Computed values

Task: estimate the r2SCAN+rVV10 result for MoCl5(ads) on bare β-phase Ga2O3(010) (non-dissociative adsorption, θ = 0.73 nm⁻²) (remark: partly dissociated, with a bond stretched by over 18%; the gap nearly closes, so it's sensitive to the cell and method; the surface is metastable, as it has a lower form; at best metastable, as a reacted form is lower in r2SCAN+rVV10; a bond of the surface opens).
Answer: Bader charge on the adsorbate (net, positive for electron loss) -0.22 e, adsorbate-induced shift of the vacuum level -0.05 eV and adsorbate spin magnetic moment from Hirshfeld partitioning (absolute value) 1.03 Bohr magnetons

Q: What does r2SCAN on HSE06 geometries give for a defect pair of Zr substituting for Al and Si substituting for Al (Zr(Al)–Si(Al)) in alpha-aluminum(III) oxide (space group No. 167) (charge +1, spin 1/2, about C1 symmetry, nucleus: Al with 6 O at 1.84 to 1.98 Å, 3.57 Å from the atom with the most spin) (remark: this charge is never the stable one)?
A: The N↑ − N↓ in the atom's Voronoi cell is 0.002 electrons.

Task: estimate the r2SCAN+rVV10 result for a C atom (bonded to 3 H and N; one of 8 alike) of intact adsorbed Hf(NMe2)4 on HfO2(001) (monoclinic, clean surface) (at a coverage of 0.95/nm²) (remark: the surface is metastable, as it has a lower form; partly dissociated, with a bond stretched by over 18%; includes a rearrangement of the slab).
Answer: shortest C–H bond length 1.09 angstrom, distance from C to its farthest bonded H neighbor 1.10 angstrom, d(C–N) 1.47 angstrom and z coordinate relative to the highest non-hydrogen atom of the slab without adsorbate 1.9 angstrom

Task: estimate the r2SCAN+rVV10//rev-vdW-DF2 result for the elementary step Si3H8* → SiH3SiH2* + SiH3* over the Si termination of NiSi2(111) in the presence of preadsorbed nickel (15.6 atoms/nm²) (in-plane cell area 1.15 nm²) (remark: the same calculation in rev-vdW-DF2 missed its lab check on clean surfaces' barriers; the barrier may be far too high, as the path may not begin at the reactant's lowest pose; the saddle is mainly another motion than the bond's breaking).
Answer: reverse barrier referenced to the products adsorbed separately 2.05 eV and saddle-point energy with respect to the gaseous reactant -3.17 eV

Task: estimate the RPBE//rev-vdW-DF2 result for H transfer to the surface (SiH2I2* → SiHI2* + H*) on the Si-terminated CoSi2(111) slab with a preadsorbed I layer of 6.3 atoms nm⁻² (in-plane cell area 1.12 nm²) (remark: the layer has a lower arrangement that the search missed; the clean surface's value is doubtful).
Answer: change in transition-state energy from the clean surface, with both energies relative to the gas 1.34 eV

Task: estimate the r2SCAN+rVV10 result for the reaction Si-Si + HCl → Si-Cl + H-Si of one molecule with one Si-Si bond in Si44O66 model of amorphous SiOₓ with x = 1.5 (at one 2.38 Å bond picked for a low transition state, with the attacked Si bonded to 3 O and 1 Si, and the leaving Si to 2 O and 2 Si at angles of 108°, 108° and 115° to the bond, before the molecule comes) (remark: the glass is a bond-switching model).
Answer: Bader effective charge of the Si being attacked 2.36 e and atoms-in-molecules (AIM) net charge of the leaving silicon 1.84 e

Q: What does r²SCAN give for interstitial O atom in the vicinity of the a-HfO2/a-In2O3 interface (in amorphous In2O3, 5.0 Å away from interface 2, relaxed coordination 2 × In + 1 × O in charge state +2 and 3 × In in charge state -2) (remark: one site in one model; a metastable level in HSE06; the glass itself may hold the carrier; includes a wider rearrangement of the stack; the defect moves or rebonds away from this site; not converged with the cell's size; its depth differs with its charge; the same calculation in HSE06 missed its lab check)?
A: The (+1/0) charge transition level above the a-In2O3 VBM is 0.36 eV.

Task: estimate the r2SCAN+rVV10 result for a Cl atom (in Cl3Hf; bonded to Hf; Cl-Hf 2.30 Å; one of 2 alike) of the adsorbed product of the step HfCl4 → HfCl3* + Cl* on bare α-quartz SiO2(0001), closed by siloxane bridges (coverage 0.70 per nm²) (remark: the product may have lower forms).
Answer: z coordinate relative to the highest non-hydrogen atom of the slab without adsorbate 3.0 angstrom

Q: What does HISS give for an As vacancy near the heterointerface of In0.5Al0.5As grown pseudomorphically on In0.5Ga0.5As(001) (distance into In0.5Al0.5As from interface 1: 5.1 Å, first coordination shell of 2 Al and 2 In) (remark: one site in one model; one charge is only metastable; the same calculation in HSE06 missed its lab check)?
A: The defect transition level (+1/0) above E_V of In0.5Ga0.5As is 1.08 eV, the defect transition level (+1/-1) above E_V of In0.5Ga0.5As is 1.04 eV and the defect transition level (0/-1) above E_V of In0.5Ga0.5As is 0.99 eV.

Task: estimate the PBEsol on HSE06 geometries result for a defect pair of the O vacancy and Ge substituting for Zr (V(O)–Ge(Zr)) in baddeleyite (zirconium(IV) oxide) (charge +1, spin 1/2, on the O site with 3 Zr at a mean 2.09 Å, about C1 symmetry, nucleus: O with 3 Zr at 2.10 to 2.20 Å, 2.45 Å from the atom with the most spin) (remark: this charge is never the stable one).
Answer: isotropic hyperfine parameter a for ¹⁷O -18.1 MHz, axial component of the ¹⁷O hyperfine tensor, (A∥ − A_iso)/2 -6.01 MHz and N↑ − N↓ in the atom's Voronoi cell 0.047 electrons

Q: What does r²SCAN give for a single interstitial Ga atom in a-Ta40W35Si25 (initially placed in the largest voids and relaxed, averaged over sites) (remark: a learned potential made the glass)?
A: The Ga Bader charge in the transition state for the lowest-barrier migration hop is -0.46 e, the Bader atomic volume of Ga at the saddle point of the lowest-barrier jump is 15.2 Å^3, the local moment on the Ga atom at the top of the lowest migration barrier is 0 Bohr magnetons and the distance from Ga to its nearest atom at the easiest hop's saddle is 2.37 angstrom.

Task: estimate the r²SCAN result for W interstitial at the perfect 60° dislocation in elemental silicon (space group No. 227) (Burgers vector 1/2⟨110⟩, line along ⟨110⟩, glide plane (111), core structure: glide set, with a 5/7 ring and its core atoms paired along the line, one defect per 15.4 Å of line) (remark: not checked against measurements).
Answer: +1/0 charge-state transition energy in the bulk crystal, away from the dislocation, referenced to the bulk valence band edge 0.12 eV